Formula	Symmetry	Method	Formation enthalpy [eV/atom]
LaFBr2	R3m, rhombohedral	r2SCAN+D3(BJ)	-3.22